Computed values

Within r2SCAN, CaBi2ZrO6 (space group R3) (remark: without LO-TO splitting) is found to have an ω_max(Γ) of 647 cm-1.
Within r2SCAN+rVV10, As2 Ge1 Te4 (space group R-3m, rhombohedral) (remark: has imaginary modes; without LO-TO splitting) is found to have an ω_max(Γ) of 197 cm-1.
Ca2 O4 Ti1 (space group Fddd, orthorhombic) was studied in r2SCAN (remark: without LO-TO splitting), where its ω_max(Γ) equals 778 cm-1.
Cl6 Cu1 Rb2 Rh1 (space group Fm-3m, cubic) was studied in r2SCAN (remark: without LO-TO splitting), where its ω_max(Γ) equals 301 cm-1.
Within r2SCAN, willemite (Zn2SiO4) (remark: without LO-TO splitting) is found to have an ω_max(Γ) of 976 cm-1.
PbC12N4H10Cl2 (space group P-1, triclinic) was studied in r2SCAN+rVV10 (remark: without LO-TO splitting), where its ω_max(Γ) equals 3191 cm-1.
Within r2SCAN+rVV10, Ag2 Hg1 S4 Sn1 (space group I-42m, tetragonal) (remark: without LO-TO splitting) is found to have an ω_max(Γ) of 341 cm-1.
Within r2SCAN, Ta1 W1 (space group Imma, orthorhombic) (remark: without LO-TO splitting) is found to have an ω_max(Γ) of 202 cm-1.
Within r2SCAN+rVV10, Mn1 O1 Se1 (space group Pnma, orthorhombic) (remark: without LO-TO splitting) is found to have an ω_max(Γ) of 532 cm-1.
Within r2SCAN+rVV10, BaY2S4 (space group Cmcm) (remark: without LO-TO splitting) is found to have an ω_max(Γ) of 349 cm-1.
Within r2SCAN, B2 Ca1 F8 (space group C2/m, monoclinic) (remark: without LO-TO splitting) is found to have an ω_max(Γ) of 1183 cm-1.
Within r2SCAN, Ge4 La3 Pd4 (space group Immm, orthorhombic) (remark: without LO-TO splitting) is found to have an ω_max(Γ) of 226 cm-1.
B4 Mo1 Tb1 (space group Pbam, orthorhombic) was studied in r2SCAN (remark: without LO-TO splitting), where its ω_max(Γ) equals 865 cm-1.
Ba6 N2 Te3 (space group R-3c, rhombohedral) was studied in r2SCAN+rVV10 (remark: without LO-TO splitting), where its ω_max(Γ) equals 387 cm-1.
Within r2SCAN+rVV10, SrCaAuAs (space group F-43m) (remark: without LO-TO splitting) is found to have an ω_max(Γ) of 163 cm-1.
Ba2 In2 O5 (space group I-42m, tetragonal) was studied in r2SCAN (remark: without LO-TO splitting), where its ω_max(Γ) equals 697 cm-1.